{"compound": "beta-Si3N4", "space_group": "P63/m", "system": "Ge on Si's site next to Hf on Si's site, charge -2", "method": "DFT-r2SCAN", "remark": "such values missed their lab check", "initial-state shift in N 1s core-electron binding energy (ΔCEBE) from its perfect-crystal value, for a single atom 3.0 Å from the defect center [eV]": -1.73, "initial-state N 1s core-level binding-energy shift relative to the perfect crystal (single atom 3.4 Å from the defect center, lower value of the 2 inequivalent sites at that distance) [eV]": -2.73, "N 1s BE(defective) − BE(pristine), initial state only, single atom, higher-valued of 2 kinds of site at 3.4 Å from the defect centre [eV]": -0.35, "initial-state shift in N 1s core-electron binding energy (ΔCEBE) from its perfect-crystal value, for a single atom 3.6 Å from the defect center [eV]": -0.89, "initial-state shift in Si 2p core-electron binding energy (ΔCEBE) from its perfect-crystal value, for a single atom 3.8 Å from the defect center [eV]": -1.09, "initial-state shift in Si 2p core-electron binding energy (ΔCEBE) from its perfect-crystal value, for a single atom 3.9 Å from the defect center [eV]": -0.92}